At the r²SCAN+rVV10 level, the (110) surface of TiRh in P4/mmm shows a γ$_{surf}$ of 2.38 J m⁻².

At the DFT (r2SCAN) level, the (100) surface of rutile SnO2 in P42/mnm shows a γ$_{surf}$ of 1.46 J m⁻².

According to DFT (r2SCAN), Re$_4$As$_6$Se$_3$(01$\bar{1}$2) surface in R3m has a γ$_{surf}$ of 0.77 J m⁻².

According to DFT (r2SCAN), the (11-20) surface of LaS in P63/mmc has a γ$_{surf}$ of 0.96 J m⁻².

According to r²SCAN+rVV10, Hf$_3$VGeBi(001) surface in P4/nmm has a γ$_{surf}$ of 0.26 J m⁻².

At the DFT (r2SCAN) level, ReIr(100) surface in Pmma shows a γ$_{surf}$ of 3.07 J m⁻².

At the DFT (r2SCAN) level, CaLu$_2$Cu$_3$Si$_3$(0001) surface in P$\bar{6}$m2 (alternate slab termination) shows a γ$_{surf}$ of 1.24 J m⁻².

According to r²SCAN+rVV10, KTaN$_2$(001) surface in P4/nmm has a γ$_{surf}$ of 0.33 J m⁻².

At the r²SCAN+rVV10 level, CaThIr(101) surface in Pnma shows a γ$_{surf}$ of 1.04 J m⁻².

At the r²SCAN+rVV10 level, B2 LiPd(100) surface shows a γ$_{surf}$ of 1.42 J m⁻².

According to r²SCAN+rVV10, Sr$_2$ThC$_6$(110) surface in I4/mmm has a γ$_{surf}$ of 0.62 J m⁻².

At the DFT (r2SCAN) level, Ba$_2$PtGe$_3$(0001) surface in P6/mmm shows a γ$_{surf}$ of 0.94 J m⁻².

According to r²SCAN+rVV10, Na$_3$NbI$_2$F$_6$(01$\bar{1}$2) surface in P$\bar{3}$ (alternate slab termination) (remark: may be polar) has a γ$_{surf}$ of 0.60 J m⁻².

At the DFT (r2SCAN) level, ZrVP(012) surface in Pnma shows a γ$_{surf}$ of 2.44 J m⁻².

At the DFT-PBE level, BaAu(10$\bar{1}$0) surface in P$\bar{6}$m2 shows a γ$_{surf}$ of 0.38 J m⁻².

According to r²SCAN+rVV10, CsPd$_3$Bi$_2$(0001) surface in R$\bar{3}$m has a γ$_{surf}$ of 0.29 J m⁻².

According to r²SCAN+rVV10, the (100) surface of antifluorite K2PtCl6 in Fm-3m has a γ$_{surf}$ of 0.31 J m⁻².

According to DFT-PBE, hexagonal PtSn(11$\bar{2}$0) surface has a γ$_{surf}$ of 0.99 J m⁻².

According to r²SCAN+rVV10, LaRh$_2$Si$_2$(001) surface in I4/mmm (alternate slab termination) has a γ$_{surf}$ of 1.67 J m⁻².

At the DFT (r2SCAN) level, the (11-20) surface of ZnIn2Al2O7 in R3m shows a γ$_{surf}$ of 1.39 J m⁻².

At the DFT (r2SCAN) level, the (111) surface of AcRh2B2 in Fddd shows a γ$_{surf}$ of 1.23 J m⁻².

According to r²SCAN+rVV10, K$_2$Zn$_3$O$_4$(110) surface in C2/c has a γ$_{surf}$ of 0.63 J m⁻².

At the DFT-PBE level, the (10-1) surface of LiBaCuGe in P21/m shows a γ$_{surf}$ of 0.52 J m⁻².

According to r²SCAN+rVV10, YNbN$_2$Br$_2$(010) surface in P2/c has a γ$_{surf}$ of 0.11 J m⁻².

At the DFT (r2SCAN) level, CsIr$_2$Sb$_2$(001) surface in I4/mmm shows a γ$_{surf}$ of 0.28 J m⁻².

According to DFT-PBE, Cs$_3$Ba$_5$Au$_{10}$Sn$_2$(0001) surface in R$\bar{3}$m has a γ$_{surf}$ of 0.05 J m⁻².

At the r²SCAN+rVV10 level, MgPdBi(111) surface in F$\bar{4}$3m shows a γ$_{surf}$ of 0.93 J m⁻².

At the r²SCAN+rVV10 level, La$_2$NiI(100) surface in Pnma shows a γ$_{surf}$ of 0.41 J m⁻².

At the r²SCAN+rVV10 level, the (11-23) surface of KCoO2 in R-3m (no spin) shows a γ$_{surf}$ of 1.14 J m⁻².

According to DFT-PBE, the (0001) surface of YRe2 in P63/mmc has a γ$_{surf}$ of 2.10 J m⁻².

According to DFT (r2SCAN), Ra$_2$Pt$_2$SiP(100) surface in P2$_1$ has a γ$_{surf}$ of 0.69 J m⁻².

According to r²SCAN+rVV10, Rh$_3$PbB$_2$(0001) surface in R$\bar{3}$m has a γ$_{surf}$ of 0.49 J m⁻².